{"formula": "TaBi7H2", "sg": "C2/m", "xc": "DFT-PBEsol", "ΔHf [eV atom⁻¹]": 0.00}